Within SevenNet-0 (machine-learned potential), Ir6Zn3AlGa2 (Cmmm, #65) is found to have a shear modulus (Hill average) of 36.16 GPa, a Young's modulus (Hill average) of 103.0 GPa, a highest zone-centre vibration of the computed cell of 303.9 cm⁻¹, an energy of mixing from Ir2ZnAl and Ir2ZnGa in the P4/mmm structure of 2.899 meV/atom, a Poisson's ratio (Hill average) of 0.425 and a longitudinal speed of sound in a polycrystal of 4.321 km/s.

A (10-10)-oriented surface of Y3As2Bi (P-3m1, #164) (film thickness 10.7 Å) was studied in DFT-PBEsol, where its work function equals 3.82 eV.

The point defect Si_In in β-InSe (sublattice concentration 1/16) was studied in DFT (LDA) (remark: doubtful: it includes the strain energy of another functional's geometry), where its substitution energy equals 1.50 eV.

A (11-20)-oriented surface of Ba2AuP (R3m, #160) (film thickness 11.4 Å) was studied in DFT (r2SCAN), where its ionization energy equals 2.89 eV.

Hg2Zn3Te5 (Cm) was studied in HSEsol, where its calculated smallest direct gap equals 1.001 eV.

Within DFT-PBEsol, the point defect Hf_U in U3As4 (I-43d, #220) (sublattice concentration 1/12) is found to have a lattice constant a of 8.338 Å, a mean distance from the doped site to its 8 nearest neighbours of 2.833 Å and a change in volume per atom of -0.992 %.

Within DFT-PBEsol, Hg2Mo2NiIr3 (I4mm) is found to have a calculated band gap of 0.00 eV.

A (100)-oriented surface of MgZrN2 (Pnma, #62) (film thickness 9.6 Å) was studied in hybrid DFT (HSE06), where its surface energy equals 1.49 J/m2.

Mg2ZrTiO6 (R3, #146) was studied in DFT (r2SCAN), where its formation energy equals -3.35 eV/atom.

The point defect V_Ag^{0} in Zr4CoAg (P4/mmm, #123) (supercell of 24 atoms) was studied in PBEsol+DMFT, where its largest lasting moment of a d shell in the paramagnet equals 0.684 μB and its largest instantaneous moment of a d shell equals 1.545 μB.

Within sX-LDA, RbAlSbH (R3m) is found to have a calculated smallest direct gap of 1.978 eV.

Within DFT (r2SCAN), HfZrMo4O16 (C2, #5) is found to have a formation energy of -2.60 eV/atom.

CdZn3Sn2O8 (R-3m, #166) was studied in DFT (r2SCAN), where its calculated widest gap near the Fermi level equals 0.925 eV and its calculated gap between filled and empty levels equals 0.925 eV.

Within hybrid DFT (HSE06), a (001)-oriented surface of pyrite-type PbO2 (Pa-3, #205) (film thickness 8.1 Å) is found to have an electron affinity of 7.10 eV.

A (0001)-oriented surface of Mo3InS3 (P63/m, #176) (film thickness 8.8 Å) was studied in DFT (LDA) (remark: doubtful: it includes the strain energy of another functional's geometry), where its surface energy equals 1.17 J/m2.

Ti4Mn2Rh4Au2Al3Ga (Fmm2, #42) was studied in DFT (r2SCAN), where its density equals 9.214 g/cm³, its mean distance to the nearest neighbour equals 2.597 Å, its lattice constant a equals 8.478 Å, its lattice constant b equals 8.493 Å, its lattice constant c equals 12.59 Å and its mean distance from Ga to its 13 nearest neighbours equals 2.781 Å.

ordered Mg4.5Cd0.5Au3 (P-6, #174) (small pair separation) was studied in optB88-vdW, where its density of states within about 0.4 eV of the Fermi level equals 0.304 states/eV per atom.

The point defect V_U^{0} in beta-UNiO4 (supercell of 24 atoms) was studied in hybrid DFT (HSE06), where its calculated widest gap near the Fermi level equals 0.408 eV and its calculated gap between filled and empty levels equals 0.000 eV.

Within DFT (LDA), UFe2CSi (Cmcm, #63) (remark: doubtful: it includes the strain energy of another functional's geometry) is found to have a formation energy of -0.44 eV/atom.

Within DFT (r2SCAN), rutile-type ZrO2 (P42/mnm, #136) is found to have a hole mass (harmonic mean over directions) of 1.940 m_e.

The point defect Cl_F in CsIF6 (R-3, #148) (sublattice concentration 1/18) was studied in DFT (LDA) (remark: doubtful: it includes the strain energy of another functional's geometry), where its substitution energy equals 2.13 eV.

A (001)-oriented surface of YNi4P2 (P42/mnm, #136) (film thickness 8.9 Å) was studied in MVS, where its work function equals 4.13 eV.

The point defect V_Ag^{0} (next to 8 Ag and 4 Cu) in Ag4Cu (I4/mmm, #139) (Cu-rich limit, 25-atom supercell) was studied in rev-vdW-DF2 (remark: doubtful: it includes the strain energy of another functional's geometry), where its formation energy equals 1.12 eV.

V substituting for Mo in TiWMo2Co12 (P-6m2) (1 in 6) was studied in optB88-vdW, where its density of states within about 0.4 eV of the Fermi level equals 0.929 states/eV per atom.